First-principles data

At the r2SCAN+rVV10 level, BiScSe (P4/nmm) shows a G of 35 GPa and an E of 87 GPa.
According to DFT-PBEsol, C5Li2Ti4 (P-3m1) has a magnetic moment of 0.0 μB/atom.
According to DFT-r2SCAN, Al2Pd2Sr (001) (P4/nmm) has a surface energy of 1.1 J/m^2.
According to DFT-r2SCAN, CaLa4O6 (C2/m) has a volume per atom of 17 A^3/atom.
At the DFT-r2SCAN level, As2Be3Li3P (Cmcm) shows a formation energy per atom of -0.6 eV atom⁻¹.
At the DFT-HSE06 level, ZnO (Pnma) shows a computed E_g of 2.6 eV. When ZnO (P63mc) is measured, the band gap is 3.44 eV.
According to DFT-r2SCAN, As4InK (Fdd2) has a G of 19 GPa and an E of 48 GPa.
At the DFT-r2SCAN level, GaNb2O8Sc (011) (P2) shows a surface energy of 1.2 J/m^2.
At the DFT-HSE06 level, CsO24Ti4TlV6 (R-3) shows a formation energy per atom of -2.6 eV atom⁻¹.
At the DD-RSH-CAM with spin-orbit coupling level, BeGeO3 (Aem2) shows a computed difference between the lowest direct and fundamental band gaps (E_dir − E_g) in DD-RSH-CAM of 0.05 eV.
According to DFT-HSE06, N2STh2 (P-3m1) has a magnetic moment of 0.0 μB/atom.
At the AMSET without the carriers' screening of phonons (r2SCAN's bands fitted to HSE06's, with spin-orbit coupling) level, Cd4SbP3 (Pc) (temperature: 600, bands: hse06, carriers: holes, doping: 19) shows a Seebeck coefficient calculated with AMSET at 600 K and a hole concentration of 10¹⁹ cm⁻³ of 355 μV/K, a peak thermoelectric power factor (PF) for holes calculated with AMSET at 600 K of 14.9 μW/(cm K²), an AMSET best-axis power factor S²σ at optimal hole doping at 600 K of 18.3 μW/(cm K²), an AMSET peak σS² along the most favorable axis divided by σS² along the least favorable axis at equal p-type doping and 600 K of 1.6 and a p-type zT_max at 600 K for an assumed κ_lat of 0.59.
At the DFT-r2SCAN level, Ga6PdPt2 (P-3m1) shows a volume per atom of 17 A^3/atom.
According to DFT-HSE06, lithiowodginite (LiO8Ta3) has a largest eigenvalue of the κ_l tensor at room temperature (HSE06 + BTE) of 3.36 W/m·K.
At the DFT-r2SCAN level, Fe3CoAs4 (Pm) (remark: the magnetic order is undecided) shows a magnetic moment of 0.0 μB/atom.
At the DFT-r2SCAN level, AlGaO4Si (011) (Pna21) shows a surface energy of 0.8 J/m^2.
According to r2SCAN+D4, HfI (P4/nmm) has a magnetic moment of 0.0 μB/atom.
According to DFT-r2SCAN, Bi3K3O18Ti4V2 (P2) (remark: without LO-TO splitting) has a maximum zone-center phonon frequency (no LO-TO splitting) of 881 cm-1.
According to DFT-HSE06, Os2RuSnTa2TiW3 (P4/nmm) has a computed E_g of 0.0 eV.
According to r2SCAN+rVV10, the (100) surface of HgZn4Te5 (P21) has an ionization energy of 5.4 eV.
According to DFT-PBEsol, As2F4HfPr2 (P-3m1) has a f-electron excitation energy to the unoccupied bands in the Hubbard-I approximation of 6.0 eV.
According to DFT-r2SCAN, CoPd5 (Cmmm) has a magnetic moment of 0.7 μB/atom.
At the r2SCANh level, AlAs2Li (Pca21) shows a formation energy per atom of -0.5 eV atom⁻¹.
According to Meep, on r2SCAN+U with the gap of G₀W₀@r2SCAN, TaV3O10 (P1) (gap: G0W0, wavelength: 248, period: 100, width: 30, height: 150) has a wire-grid polarizer extinction ratio at 248 nm of 48.0 dB and a wire-grid polarizer transmittance at 248 nm of 41 %.